Calculated properties

Q: What does r²SCAN give for GeSi$_6$C (#156) (biaxially strained by +1.5% in the (0001) plane)?
A: The lowest optical phonon at the zone centre (negative if imaginary) is 73.89 cm⁻¹.

Q: What does PBEsol give for Ti$_2$Ni$_3$Al (#123)?
A: The lowest optical phonon at the zone centre (negative if imaginary) is 61.43 cm⁻¹.

Task: estimate the LDA result for Al$_2$B$_3$P$_4$As (#160).
Answer: lowest optical phonon at the zone centre (negative if imaginary) 77.70 cm⁻¹

Q: What does PBEsol give for In2AlGaN3As (Cm)?
A: The lowest optical phonon at the zone centre (negative if imaginary) is 53.52 cm⁻¹.